Computed values

Calculations on scandium diffusion by exchange with a vacancy in elemental ruthenium in P63/mmc (on Ru's site, paired with a vacancy of Ru) with r²SCAN (remark: this method missed its lab check on differences between solutes) yield an activation energy for diffusion including vacancy formation, thermal equilibrium vacancies of 4.70 eV and an activation energy for diffusion with a frozen-in vacancy concentration of 1.88 eV.

Calculations on antimony diffusion by exchange with a vacancy in titanium disilicide in Cmcm (on Si's site, paired with a vacancy of Si, axes a < c < b, rich limits set by the pure elements or spontaneous vacancies, ignoring other compounds) with PBEsol on r2SCAN geometries (remark: the same calculation in r2SCAN missed its lab check; diffusion in real samples may be far faster) yield an activation energy of diffusion with equilibrium vacancies, Ti-rich of 0.43 eV and an activation energy of diffusion with equilibrium vacancies, Si-rich of 1.44 eV.

Calculations on niobium diffusion by exchange with a vacancy in titanium carbosilicide in P63/mmc (on Si's site, paired with a vacancy of Si) with RPBE on r2SCAN geometries (remark: the same calculation in r2SCAN missed its lab check; diffusion in real samples may be far faster) yield a Q with thermal equilibrium vacancies (relative to bulk Si) of 3.01 eV.

Calculations on tungsten diffusion by exchange with a vacancy in dipalladium silicide in P-62m (on Pd's site, paired with a vacancy of Pd, rich limits set by the pure elements or spontaneous vacancies, ignoring other compounds) with PBEsol on r2SCAN geometries (remark: the same calculation in r2SCAN missed its lab check; diffusion in real samples may be far faster) yield an activation energy of diffusion with equilibrium vacancies, Pd-rich of 3.20 eV and an activation energy of diffusion with equilibrium vacancies, Si-rich of 2.06 eV.

Calculations on Os migration by the vacancy mechanism in AuAl2 in Fm-3m (on Al's site, paired with a vacancy of Al, rich limits set by the pure elements or spontaneous vacancies, ignoring other compounds) with RPBE on r2SCAN geometries (remark: the same calculation in r2SCAN missed its lab check; diffusion in real samples may be far faster) yield an activation energy of diffusion with equilibrium vacancies, Au-rich of 1.47 eV and an activation energy of diffusion with equilibrium vacancies, Al-rich of 2.10 eV.

With r²SCAN, we obtain for bismuth diffusion by exchange with a vacancy in Al3Ru2 in I4/mmm (on Al's site, paired with a vacancy of Al, rich limits set by the pure elements or spontaneous vacancies, ignoring other compounds) (remark: this method missed its lab check; an upper bound; diffusion in real samples may be far faster) an activation energy of diffusion with equilibrium vacancies, Ru-rich of 3.06 eV and an activation energy of diffusion with equilibrium vacancies, Al-rich of 4.33 eV.

With optB86b-vdW on r2SCAN geometries, we obtain for Fe migration by the vacancy mechanism in Hf in P63/mmc (on Hf's site, paired with a vacancy of Hf) (remark: the same calculation in r2SCAN missed its lab check on differences between solutes) an activation energy for diffusion including vacancy formation, thermal equilibrium vacancies of 2.93 eV and an activation energy for diffusion with a frozen-in vacancy concentration of 0.61 eV.

Calculations on gallium diffusion by exchange with a vacancy in titanium(IV) carbide in Fm-3m (on C's site, paired with a vacancy of C, rich limits set by the pure elements or spontaneous vacancies, ignoring other compounds) with optB86b-vdW on r2SCAN geometries (remark: the same calculation in r2SCAN missed its lab check; diffusion in real samples may be far faster) yield an activation energy of diffusion with equilibrium vacancies, Ti-rich of 2.64 eV and an activation energy of diffusion with equilibrium vacancies, C-rich of 3.50 eV.

Calculations on copper diffusion by exchange with a vacancy in trimolybdenum silicide in Pm-3n (on Mo's site, paired with a vacancy of Mo, rich limits set by the pure elements or spontaneous vacancies, ignoring other compounds) with PBEsol on r2SCAN geometries (remark: the same calculation in r2SCAN missed its lab check; an upper bound; diffusion in real samples may be far faster) yield an activation energy of diffusion with equilibrium vacancies, Mo-rich of 4.03 eV and an activation energy of diffusion with equilibrium vacancies, Si-rich of 3.53 eV.

With PBEsol on r2SCAN geometries, we obtain for tantalum diffusion by exchange with a vacancy in iridium(IV) oxide in P42/mnm (on Ir's site, paired with a vacancy of Ir, rich limits set by the pure elements or spontaneous vacancies, ignoring other compounds) (remark: the same calculation in r2SCAN missed its lab check; a lower path may be missing; diffusion in real samples may be far faster) an activation energy of diffusion with equilibrium vacancies, Ir-rich of 7.34 eV and an activation energy of diffusion with equilibrium vacancies, O-rich of 4.68 eV.

With PBEsol on r2SCAN geometries, we obtain for Sn migration by the vacancy mechanism in HfN in Fm-3m (on Hf's site, paired with a vacancy of Hf, rich limits set by the pure elements or spontaneous vacancies, ignoring other compounds) (remark: the same calculation in r2SCAN missed its lab check; diffusion in real samples may be far faster) an activation energy of diffusion with equilibrium vacancies, Hf-rich of 5.91 eV and an activation energy of diffusion with equilibrium vacancies, N-rich of 4.01 eV.

Calculations on iridium diffusion by exchange with a vacancy in tungsten hemicarbide in P-31m (on W's site, paired with a vacancy of W, rich limits set by the pure elements or spontaneous vacancies, ignoring other compounds) with r²SCAN (remark: this method missed its lab check; diffusion in real samples may be far faster) yield an activation energy of diffusion with equilibrium vacancies, W-rich of 3.92 eV and an activation energy of diffusion with equilibrium vacancies, C-rich of 3.88 eV.

With r²SCAN, we obtain for In migration by the vacancy mechanism in Ta2N in P-31m (on Ta's site, paired with a vacancy of Ta, rich limits set by the pure elements or spontaneous vacancies, ignoring other compounds) (remark: this method missed its lab check; diffusion in real samples may be far faster) an activation energy of diffusion with equilibrium vacancies, Ta-rich of 6.08 eV and an activation energy of diffusion with equilibrium vacancies, N-rich of 4.54 eV.

Calculations on osmium diffusion by exchange with a vacancy in niobium(III) nitride in P-6m2 (on N's site, paired with a vacancy of N, rich limits set by the pure elements or spontaneous vacancies, ignoring other compounds) with PBEsol on r2SCAN geometries (remark: the same calculation in r2SCAN missed its lab check; may not be converged with the cell's size; diffusion in real samples may be far faster) yield an activation energy of diffusion with equilibrium vacancies, Nb-rich of 3.22 eV and an activation energy of diffusion with equilibrium vacancies, N-rich of 5.88 eV.

Calculations on silver diffusion by exchange with a vacancy in N3Nb4 in I4/mmm (on Nb's site, paired with a vacancy of Nb, rich limits set by the pure elements or spontaneous vacancies, ignoring other compounds) with optB86b-vdW on r2SCAN geometries (remark: the same calculation in r2SCAN missed its lab check; diffusion in real samples may be far faster) yield an activation energy of diffusion with equilibrium vacancies, Nb-rich of 5.20 eV and an activation energy of diffusion with equilibrium vacancies, N-rich of 3.19 eV.

With RPBE on r2SCAN geometries, we obtain for zinc diffusion by exchange with a vacancy in zirconium disilicide in Cmcm (on Si's site, paired with a vacancy of Si, axes c < a < b, rich limits set by the pure elements or spontaneous vacancies, ignoring other compounds) (remark: the same calculation in r2SCAN missed its lab check; diffusion in real samples may be far faster) an activation energy of diffusion with equilibrium vacancies, Zr-rich of 1.33 eV and an activation energy of diffusion with equilibrium vacancies, Si-rich of 2.16 eV.

With r²SCAN, we obtain for cadmium diffusion by exchange with a vacancy in vanadium(III) nitride in P-6m2 (on V's site, paired with a vacancy of V, rich limits set by the pure elements or spontaneous vacancies, ignoring other compounds) (remark: this method missed its lab check; a structure wasn't relaxed in its final electronic state; diffusion in real samples may be far faster) an activation energy of diffusion with equilibrium vacancies, V-rich of 6.49 eV and an activation energy of diffusion with equilibrium vacancies, N-rich of 3.78 eV.

With r²SCAN, we obtain for Ru migration by the vacancy mechanism in RuAl in Pm-3m (self-diffusion, rich limits set by the pure elements or spontaneous vacancies, ignoring other compounds) (remark: this method missed its lab check; diffusion in real samples may be far faster) an activation energy of diffusion with equilibrium vacancies, Ru-rich of 3.86 eV and an activation energy of diffusion with equilibrium vacancies, Al-rich of 2.43 eV.

Calculations on silicon diffusion by exchange with a vacancy in platinum dialuminide in Fm-3m (on Al's site, paired with a vacancy of Al, rich limits set by the pure elements or spontaneous vacancies, ignoring other compounds) with r²SCAN (remark: this method missed its lab check; diffusion in real samples may be far faster) yield an activation energy of diffusion with equilibrium vacancies, Pt-rich of 2.40 eV and an activation energy of diffusion with equilibrium vacancies, Al-rich of 3.85 eV.

Calculations on La migration by the vacancy mechanism in Ti2AlC in P63/mmc (on Al's site, paired with a vacancy of Al) with RPBE on r2SCAN geometries (remark: the same calculation in r2SCAN missed its lab check; diffusion in real samples may be far faster) yield a Q with thermal equilibrium vacancies (relative to bulk Al) of 3.09 eV.

With r²SCAN, we obtain for osmium diffusion by exchange with a vacancy in dinickel silicide in Pnma (on Ni's site, paired with a vacancy of Ni, axes b < a < c, rich limits set by the pure elements or spontaneous vacancies, ignoring other compounds) (remark: this method missed its lab check; diffusion in real samples may be far faster) an activation energy of diffusion with equilibrium vacancies, Ni-rich of 2.72 eV and an activation energy of diffusion with equilibrium vacancies, Si-rich of 1.93 eV.

With r²SCAN, we obtain for Ga migration by the vacancy mechanism in MoP in P-6m2 (on Mo's site, paired with a vacancy of Mo, rich limits set by the pure elements or spontaneous vacancies, ignoring other compounds) (remark: this method missed its lab check; a structure wasn't relaxed in its final electronic state; diffusion in real samples may be far faster) an activation energy of diffusion with equilibrium vacancies, Mo-rich of 5.62 eV and an activation energy of diffusion with equilibrium vacancies, P-rich of 4.21 eV.

With RPBE on r2SCAN geometries, we obtain for silicon diffusion by exchange with a vacancy in wolfram in Pm-3n (on W's site, paired with a vacancy of W) (remark: the same calculation in r2SCAN missed its lab check on differences between solutes) an activation energy for diffusion including vacancy formation, thermal equilibrium vacancies of 5.73 eV and an activation energy for diffusion with a frozen-in vacancy concentration of 2.26 eV.

With optB86b-vdW on r2SCAN geometries, we obtain for germanium diffusion by exchange with a vacancy in molybdenum monocarbide in P-6m2 (on C's site, paired with a vacancy of C, rich limits set by the pure elements or spontaneous vacancies, ignoring other compounds) (remark: the same calculation in r2SCAN missed its lab check; diffusion in real samples may be far faster) an activation energy of diffusion with equilibrium vacancies, Mo-rich of 4.17 eV and an activation energy of diffusion with equilibrium vacancies, C-rich of 4.62 eV.